Computed values

compound, symmetry, method, remark, ΔH_mix relative to Hf3ZrMo2N6 (R3) and Hf3ZrW2N6 (R3) [meV per atom]
Hf3ZrMoWN6, "R3, No. 146", DFT (LDA), doubtful: it includes the strain energy of another functional's geometry, -1.652